DFT results

r²SCAN+rVV10 gives Zn substituting for Ge (7-fold site) in Y2PtAl6Ge4 [R-3m] (1 in 16) (remark: doubtful: it includes the strain energy of another functional's geometry) an energy of substitution of 0.98 eV.

HSE06 gives Mn2Cr3AlSe8 [R-3m, No. 166] a calculated maximum gap around the Fermi energy of 1.140 eV, a calculated energy gap between occupied and unoccupied states of 1.140 eV and a highest spin moment of any atom of 4.477 μ_B.

HSE06 gives a Pd7BiTe2(100) slab [I4/mmm, No. 139] (6.5 Å thick film) a work function Φ of 4.59 eV.

PBEsol predicts that a V2ZnN(11-20) slab [R-3m, No. 166] (4.3 Å thick film) has a work function Φ of 3.92 eV.

BEEF-vdW predicts that a MoRh2(100) slab [Pnma, No. 62] (9.4 Å thick film) has a calculated bandgap energy of 0.00 eV. In the lab, bulk MoRh2 (ε, hexagonal, P63/mmc) shows a band gap of 0 eV (a metal, no gap).

LDA gives the (001) surface of Mg2C3 [Pnnm] (9.3 Å film) an E_vac − E_VBM of 3.91 eV.

PBEsol+DMFT predicts that cubic TiAl3 has a largest paramagnetic-state d-shell local moment at long times of 0.162 μ_B, a max. instantaneous d moment of 1.655 μ_B and a quasiparticle mass renormalisation of 1.128.

r²SCAN gives a neutral interstitial hydrogen atom in CaCuSb [P63/mmc, No. 194] (24-atom supercell, elemental reference states) a ΔEf of 0.44 eV.

PBEsol predicts that RbKCl2F12 [R-3] has a formation energy per atom of -1.34 eV atom⁻¹.

r²SCAN predicts that Br substituting for As in SC16 GaAs [Pa-3] (1 in 16) has an a-axis lattice constant of 7.005 Å, a mean dopant-site bond length (CN = 4) of 2.901 Å and a change in average atomic volume of 1.905 %.

r²SCAN gives ScRhAu2 [I-4m2, No. 119] an a-axis lattice constant of 4.078 Å, a c-axis length of 8.049 Å, a ρ_calc of 13.44 g/cm3, a mean distance to the closest neighbouring atom of 2.865 Å and a closest atom–atom distance of 2.865 Å.

rev-vdW-DF2 predicts that a two-dimensional structure of MoReS3Se [P2/m, No. 10] (2 layers thick) has a work function Φ of 4.23 eV.

r²SCAN+D3(BJ)-ATM gives a bromine atom occupying a selenium lattice site (site 5 of 5) in Ta2Pt2Se5Te3 [P3m1, No. 156] (sublattice concentration 1/20) a density of electronic states g(E) within roughly 0.4 eV on either side of the Fermi level of 0.400 states/eV per atom.

r²SCAN predicts that a neutral P vacancy (site 2 of 3) in Al8P3As4Sb [Pm] (64-atom cell) has a mean outward relaxation of the nearest neighbours around the defect of -0.137 Å and a largest displacement magnitude among host-lattice atoms of 0.874 Å.

HSE06 gives a tetragonal CaCl2(101) slab (13.9 Å thick film) a mean distance to the closest neighbouring atom of 2.703 Å, a height difference between the highest and lowest nuclei in the film of 12.46 Å and a closest atom–atom distance of 2.647 Å.

LDA gives In substituting for Zn (site 5 of 7) in CdZn7Te8 [P3m1] (1 in 21) (remark: doubtful: it includes the strain energy of another functional's geometry) an energy of substitution of 1.19 eV.

HSE06 gives a neutral zinc-site vacancy in PtZn3 [Pm-3m, No. 221] (supercell size: 32 atoms, chemical potential limit: Zn-rich) (remark: doubtful: it includes the strain energy of another functional's geometry) a ΔEf of 0.80 eV.

rev-vdW-DF2 gives a neutral Ti vacancy in Ti2WGe2 [P4/mbm] (30-atom cell, from the pure elements) (remark: doubtful: it includes the strain energy of another functional's geometry) a ΔEf of 2.42 eV.

HSE06 gives a Ni3Ge2(0001) slab [R-3m, No. 166] (6.1 Å thick film) a calculated bandgap energy of 0.00 eV.

PET-MAD-S 1.6 (machine-learned potential) predicts that a neutral molybdenum-site vacancy (site 2 of 7) in W3Mo13 [Amm2, No. 38] (supercell size: 32 atoms, chemical potential limit: Mo-rich) has a ΔEf of 2.89 eV.

r²SCAN-L predicts that BaSrSeTe [R3m] has an electron band mass of 0.42 m0.

r²SCAN+SOC gives a bromine atom occupying a selenium lattice site in Y6P3TeSe2 [P-1, No. 2] (sublattice concentration 1/6) (remark: doubtful: it includes the strain energy of another functional's geometry) an energy of substitution of 1.20 eV.

PBEsol predicts that FeMnNi3 [Imm2, No. 44] has a V/N of 10.8 Å³ per atom.

rev-vdW-DF2 gives a two-dimensional structure of Sr2FeO3Br [P4/nmm, No. 129] (2 layers thick) a magnetization M of 0.60 μB per atom.

PBEsol gives Mo4W5Ir3Pt3Al9 [P1] a V/N of 14.9 Å³ per atom.

PBEsol+D3(BJ) predicts that a Sr2CdAs2(100) slab [Cmc21, No. 36] (8.8 Å thick film) (remark: doubtful: it includes the strain energy of another functional's geometry) has an E_surf of 1.15 J/m².

HSE06 gives a neutral H interstitial in BaUSi2O8 [Cmcm] (24-atom cell, from the pure elements) (remark: doubtful: it includes the strain energy of another functional's geometry) a ΔEf of 2.62 eV.

PBEsol gives a Cu2O(101) slab [P43212, No. 96] (7.0 Å thick film) (remark: doubtful: the cells may differ in a second way, such as a distortion that only some of them made, so their differences needn't come from the stated change) an E_surf of 0.18 J/m².

MACE-MPA-0 (machine-learned potential) gives a neutral carbon-site vacancy (site 1 of 2) in Y8C4Bi [C2/m, No. 12] (26-atom supercell, elemental reference states) a ΔEf of 1.11 eV.

HSE06 gives Ta2Nb9 [C2/m] (remark: doubtful: it includes the strain energy of another functional's geometry) a formation energy per atom of 0.00 eV atom⁻¹.

HSE06 predicts that a Li4SeO5(001) slab [C2/c, No. 15] (11.6 Å thick film) has an E_vac − E_CBM of 1.76 eV.

rVV10 gives a copper atom occupying a palladium lattice site in VPd2Ag [P4/mmm, No. 123] (sublattice concentration 1/16) (remark: doubtful: it includes the strain energy of another functional's geometry) an energy of substitution of 0.53 eV.